DFT results

InLiO (space group P4/mmm) / RPBE / formation energy from the elements: -1.00 eV atom⁻¹
ordered Hf0.5Zr0.5N (space group P-6m2) / GGA-PBE (remark: doubtful: it includes the strain energy of another functional's geometry) / formation energy from the elements: -1.70 eV atom⁻¹
NiZn (space group R-3m), started as CuPt type / GGA-PBEsol (remark: doubtful: it includes the strain energy of another functional's geometry) / formation energy from the elements: -0.14 eV atom⁻¹
ordered ZnSe0.5Te0.5 (space group Pm), Pm order with 56% unlike pairs / GGA-PBE (remark: doubtful: it includes the strain energy of another functional's geometry) / formation energy from the elements: -0.56 eV atom⁻¹
HfSiC2 (space group R3m) / GGA-PBE (remark: doubtful: it includes the strain energy of another functional's geometry) / formation energy from the elements: -0.04 eV atom⁻¹
Ta3NbCN3 (space group Cm) / SCAN (remark: doubtful: it includes the strain energy of another functional's geometry) / formation energy from the elements: -0.66 eV atom⁻¹
Ba3ReH7 (space group P63/mmc) / PET-OMat-S (machine-learned potential) / formation energy from the elements: -0.38 eV atom⁻¹
CrSi2 (space group P6_422) / WC / formation energy from the elements: -0.42 eV atom⁻¹ [observed: formation enthalpy -80 kJ/mol (298 K)]
ScIn2AlO6 (space group R3), R3 order with 46% unlike pairs / SevenNet-l3i5+D3(BJ) (machine-learned potential) / formation energy from the elements: -2.45 eV atom⁻¹
RuNi3Si4 (space group Pm) / PET-OMat-S (machine-learned potential) / formation energy from the elements: -0.51 eV atom⁻¹
Sr2HfPbO6 (space group I4/m) / GGA-PBEsol (remark: doubtful: it includes the strain energy of another functional's geometry) / formation energy from the elements: -2.64 eV atom⁻¹
Cr5VC4 (space group P-3m1) / LAK (remark: doubtful: it includes the strain energy of another functional's geometry) / formation energy from the elements: 0.30 eV atom⁻¹
Al3B3N5P (space group P3m1) / PBE+D3(BJ) / formation energy from the elements: -0.33 eV atom⁻¹
Suzuki-type Li6MgCl8 (space group Fm-3m) / GGA-PBE / formation energy from the elements: -1.94 eV atom⁻¹
Cs2PbO3 (space group Cmcm) / GGA-PBE (remark: doubtful: it includes the strain energy of another functional's geometry) / formation energy from the elements: -1.21 eV atom⁻¹
CuAu-ordered GaAlN2 (space group P-4m2) / PW91 / formation energy from the elements: -0.91 eV atom⁻¹